DFT results

[LDA] Y2ZrIr3 (P63/mmc), (10-10) surface, 4.9 Å film: electron work function = 2.9 eV